First-principles data

bare Cu(111) vs. hydroxylated monoclinic ZrO2(-111) (4.5 bridging OH nm⁻²), initial uptake of HfCl4 after the inhibitor acetylacetone (enol) (100 Pa; a layer with a one-molecule gap in each cell wherever it stays), precursor at 10 Pa by transition-state theory on optB88-vdW//r²SCAN+rVV10 (no better than guessing on published processes) (remark: r2SCAN+rVV10 missed its lab check on sticking probabilities; first steps on ideal surfaces, not a film's selectivity; the limits are for a further step that takes 1 s or no time; this approach missed its lab check on selectivity; uptake on Cu(111) may be too high; uptake on ZrO2 may be too high) → lower limit of the common logarithm of the Cu(111)-to-ZrO2 uptake-rate ratio at 150 °C -8.1, lower limit of the common logarithm of the Cu(111)-to-ZrO2 uptake-rate ratio at 250 °C -9.6, lower limit of the common logarithm of the Cu(111)-to-ZrO2 uptake-rate ratio at 350 °C -10.6, upper limit of the common logarithm of the uptake rate on Cu(111) divided by that on ZrO2, 150 °C 0.0, upper limit of the common logarithm of the uptake rate on Cu(111) divided by that on ZrO2, 250 °C 0.0, upper limit of the common logarithm of the uptake rate on Cu(111) divided by that on ZrO2, 350 °C 0.0